{"compound": "TlMgF₃", "space_group": "Pm3̄m, #221", "method": "PBEsol's harmonic phonons", "band gap shift due to zero-point motion in a fixed cell [meV]": -489, "ΔEg(300 K) at fixed lattice parameters [meV]": -716}
{"compound": "K2LiYBi2", "space_group": "P-4m2", "method": "PBEsol's harmonic phonons", "band gap shift due to zero-point motion in a fixed cell [meV]": -83, "ΔEg(300 K) at fixed lattice parameters [meV]": -199}
{"compound": "Sr₃PCl₃", "space_group": "Pm3̄m, #221", "method": "PBEsol's harmonic phonons", "band gap shift due to zero-point motion in a fixed cell [meV]": -113, "ΔEg(300 K) at fixed lattice parameters [meV]": -146}